Simulation summary

Ba2W3O10 (space group C2/m) by HSE06 hybrid DFT → electronic part of the relative permittivity (εel) 6.09, RI 2.47, n_max − n_min 0.507, sub-gap reflectivity R 0.179, high-frequency polarizability α∞ 30.7 Å³ per formula unit
BiVO4 (space group C2) by r2SCAN meta-GGA → maximum polar LO phonon wavenumber 922 cm⁻¹